K2LiAlH6 (R-3m) by r²SCAN → average H2 desorption energy for complete release 1.10 eV per molecule, total mass fraction releasable as H2 5.12 %
Na2MgH4 (I4/mmm) by r2SCAN+rVV10 → average H2 desorption energy for complete release 1.11 eV per molecule
K2Mg3H8 (Cmmm) by r²SCAN → average H2 desorption energy for complete release 1.10 eV per molecule, total mass fraction releasable as H2 5.07 %
Sr6Mg7H26 (C2/m) by r²SCAN → average H2 desorption energy for complete release 1.32 eV per molecule, total mass fraction releasable as H2 3.63 %
Cs2SiH6 (Fm-3m) by r²SCAN → average H2 desorption energy for complete release 0.74 eV per molecule, total mass fraction releasable as H2 2.02 %
Li2NbH6 (P-62m) by r²SCAN → average H2 desorption energy for complete release 0.96 eV per molecule, total mass fraction releasable as H2 5.36 %
K2MgH4 (I4/mmm) by r²SCAN → average H2 desorption energy for complete release 1.23 eV per molecule, total mass fraction releasable as H2 3.78 %
alpha-KAlH4 by r²SCAN → average H2 desorption energy for complete release 0.80 eV per molecule, total mass fraction releasable as H2 5.75 %